DFT results

Within r2SCAN+rVV10 with HSE06 band edges, a SrGa$_{2}$Te$_{4}$(010) [Cccm]/Ca$_{3}$GeO(110) [Imma] junction is found to have a valence band discontinuity ΔE$_{v}$ (positive if higher in the film) of -1.15 eV and a conduction band discontinuity ΔE$_{c}$ (positive if higher in the film) of -0.917 eV.

Within r2SCAN+rVV10 with HSE06 band edges, CoSb$_{3}$(110) [Im-3] contacted by AuZn(110) [Pm-3m] (remark: this method failed a lab check: a barrier's change between two metals on one substrate) is found to have a φ$_{Bn}$ of 0.667 eV and a φ$_{Bp}$ of 0.127 eV.

Within r2SCAN+rVV10, Ti$_{3}$AlN(100) [Pm-3m]/SrO(100) [Fm-3m] is found to have a closest atomic contact across the interface of 2.13 Å and an interface dipole of 3.09 eV.

Pd$_{2}$B(101) [Pnnm]/BaZnO$_{2}$(0001) [P3$_{1}$21] was studied in r2SCAN+rVV10, where its closest atomic contact across the interface equals 1.31 Å and its interface dipole equals 1.52 eV.

Within r2SCAN+rVV10 with HSE06 band edges, CaSO$_{4}$(100) [Cmcm] contacted by PtCoO$_{2}$(01-12) [R-3m] (remark: this method failed a lab check: a barrier's change between two metals on one substrate) is found to have a φ$_{Bn}$ of 4.41 eV and a φ$_{Bp}$ of 3.81 eV.

Within r2SCAN, amorphous Si0.7B0.3O1.85 on GaN (remark: a learned potential made the glass) is found to have an insulator mass density ρ of 2.13 g/cm^3 and a high-frequency dielectric constant of the insulator of 2.11.

Within r2SCAN+rVV10, Pt$_{2}$Te$_{3}$(0001) [R-3m]/CoAl(111) [Pm-3m] is found to have an ideal work of separation of 2.49 J/m2, a closest atomic contact across the interface of 2.59 Å and a contact potential of 0.164 eV.

Al(111) [Fm-3m]/Ga(001) [Cmce] was studied in r2SCAN+rVV10, where its ideal work of separation equals 1.44 J/m2, its closest atomic contact across the interface equals 2.55 Å and its contact potential equals -0.0271 eV.